Al2GaBAs4 (space group R3m), neutral Al_As defect (next to 1 Al and 3 B), 32-atom cell, from the pure elements
functional: MACE-MPA-0 (machine-learned potential)
defect formation energy: 0.54 eV

Co2FeS4 (space group I4_1/amd), neutral V_Co defect, 28-atom cell, from the pure elements
functional: r2SCAN+rVV10
defect formation energy: 1.77 eV

ZnCa4Sr3 (space group P4/mmm), neutral Ca_Sr defect (site 2 of 2), 32-atom cell, from the pure elements
functional: r2SCAN+D3(BJ)-ATM
defect formation energy: -0.03 eV

Sn2AlLa9 (space group P4/mmm), neutral Al_La defect (site 1 of 4), 24-atom cell, from the pure elements
functional: PET-OMAD-S (machine-learned potential)
defect formation energy: -0.56 eV